- dangling bond of N3≡Ga• type near the SiO<sub>2</sub> interface with both polar faces of GaN, 0.7 Å into the GaN from interface 1, the Ga face, (0001), of GaN against SiO2, total charge 0, reaction: among the atoms of Ga-H + NH3, a step that breaks Ga-H and N-H and forms Ga-N and H-H: HISS (remark: one path at one site in one model; a more direct path may be much lower; not checked against measurements) energy of the activated complex (ref. charge-neutral passivated site alone and free NH<sub>3</sub>) 0.19 eV